DFT results

formula; functional; remark; result
amorphous Ge20As7Te44Se29; r²SCAN+rVV10; a learned potential made the glass; "density 4.925 g/cm³; Young's modulus 17.249 GPa; mean coordination 2.510; mean bond length 2.554 Å; formation energy -0.033 eV/atom"
amorphous Si41Al31Y28 oxide; a learned potential; -; "density 3.307 g/cm³; number density 74.741 atoms/nm³; mean coordination of the cations 4.809"
glassy ITO (In:Sn = 83:17); r²SCAN+rVV10; a learned potential made the glass; density 6.87 g/cm³
glassy IGZO (In:Zn:Ga = 44:29:27); r²SCAN+rVV10; a learned potential made the glass; "density 6.130 g/cm³; Young's modulus 106.472 GPa; mean coordination of the cations 4.948; mean bond length 2.053 Å; formation energy -1.783 eV/atom"